DFT results

## m-hafnium oxide, As_{Hf}, charge -2, spin 1/2, about C1 symmetry, nucleus: O with 3 Hf at 2.04 to 2.14 Å, 2.86 Å from the atom with the most spin
DD-PBE0 on HSE06 geometries results
remark: this charge is never the stable one
¹⁷O isotropic hyperfine coupling constant: -13.5 MHz
¹⁷O dipolar hyperfine coupling T (A∥ = a_iso + 2T): -1.42 MHz
nuclear quadrupole coupling constant of ¹⁷O: 0.88 MHz
spin density integrated over the atom's Voronoi cell: 0.016 electrons

## monoclinic IGZO in P2/m, monoclinic, Li_{Zn}-N_{O} complex, Ga and Zn ordered in rows, charge -1, spin 1/2, on the O site with 2 Ga and 2 Zn at a mean 2.03 Å, about Cs symmetry, nucleus: O with 2 Ga at 1.85 to 2.09 Å, 1 Zn at 1.95 Å and 1 Li at 1.99 Å, 2.78 Å from the atom with the most spin, mean of 2 alike
PBEsol on HSE06 geometries results
¹⁷O isotropic hyperfine coupling constant: -11.0 MHz
¹⁷O dipolar hyperfine coupling T (A∥ = a_iso + 2T): -6.12 MHz
nuclear quadrupole coupling constant of ¹⁷O: -3.00 MHz
spin density integrated over the atom's Voronoi cell: 0.036 electrons